crystal; symmetry; case; method; remark; result; expt.
Ti4Ca2SrBaO12; I4/mmm, #139; -; CHGNet 0.3.0 (machine-learned potential); -; volume 12.2 Å³ per atom; -
NbVO4; Pc, #7; under biaxial strain of -1.6% in the (001) plane; r2SCAN; -; "density of states N(E) averaged over approximately EF ± 0.4 eV 0.257 states/eV per atom; near-EF spin polarization 88.70 %; highest spin moment of any atom 1.722 Bohr magnetons"; -
SnNb2GeO8; Cmm2, #35; -; PBEsol; -; "mass density 5.825 g/cm³; average nearest-neighbour interatomic distance 1.996 Å; lattice parameter along the a axis 6.653 Å; b 6.769 Å; lattice parameter c 6.395 Å; mean Nb-site bond distance (CN = 6) 2.003 Å"; -
zinc-blende BP; -; -; HSE06; -; calculated bandgap energy 1.97 eV; band gap 2.0 eV (298 K)
Sn2GeSi; P3m1, #156; -; PBE; without LO-TO splitting; maximum zone-center phonon frequency (no LO-TO splitting) 326 cm^-1; -
Ti3CN2; Immm, #71; biaxially strained by +2.4% in the (010) plane, cell otherwise fixed; WC; -; density of states N(E) averaged over approximately EF ± 0.2 eV 0.380 states/eV per atom; -
Mo2NbNi; Fm-3m, #225; at the lattice parameters of TiNbMo2; PBE; -; Poisson's ratio νH in the Hill approximation 0.405; -
Ni2CoFe; Pmm2, #25; -; optB86b-vdW; doubtful: it includes the strain energy of another functional's geometry; enthalpy of formation -0.05 eV per atom; -
Ba3TaRu2O9; P4/mmm; -; SevenNet-l3i5 (machine-learned potential); not the ground state; volume 13.7 Å³ per atom; -
Ni6ZrCaB; P4mm, #99; -; PBE; -; density of states N(E) averaged over approximately EF ± 0.2 eV 0.409 states/eV per atom; -
ZnMgTe2; Cm, #8; -; LDA; -; calculated bandgap energy 1.52 eV; -
Ga3AlN4; Pm; +1.2% uniaxial strain along [010]; PBEsol; -; volume 11.2 Å³ per atom; -
CrN; I4/mmm, #139; -; PBE; -; Debye temperature from elastic constants 812.5 K; -
brookite TiO2; Pbca, #61; under biaxial strain of -1.5% in the (100) plane; rigid-ion Morse (force field); -; lowest Γ-point phonon frequency excluding acoustic modes (imaginary reported as negative) 152.6 cm^-1; -
AlInPSb; Pmm2, #25; biaxially strained by +2% in the (001) plane, cell otherwise fixed; PBE; -; "strain energy 7.601 meV atom⁻¹; half-trace of the in-plane stress tensor (compression negative) 2.289 GPa"; -
Sr2HfTiO6; P4/mmm; +0.5% uniaxial strain along [110]; PBEsol; -; mean transverse normal strain -0.099 %; -
Ga2PSb; R3m, #160; external pressure of 8 GPa; r2SCAN; -; volume 22.1 Å³ per atom; -
ZrHf3O8; Amm2, #38; under biaxial strain of +0.8% in the (100) plane; r2SCAN; -; "largest Hf–ligand distance in the first coordination shell 2.060 Å; strain perpendicular to the (100) plane -0.608 %"; -
HfSi3C4; P3m1, #156; -; GFN1-xTB (tight binding); doubtful; hole effective mass mh* harmonically averaged over directions 2.363 m_e; -
Be2TeS; P-4m2, #115; -; AM05; -; electron band mass 0.28 m_e; -
GaIn2P3; Imm2, #44; +1.6% [010] uniaxial strain; PBE; -; hole effective mass mh* harmonically averaged over directions 0.159 m_e; -
Ti2Hf4CN5; P-3m1, #164; -; PW91; -; enthalpy of formation -1.69 eV per atom; -
GaInS2; -; 2D sheet; PW91; -; electron band mass 0.24 m_e; -
WMoTe4; Pmn21; -1% biaxial strain in the (001) plane; optB88-vdW; -; density of states N(E) averaged over approximately EF ± 0.4 eV 0.308 states/eV per atom; -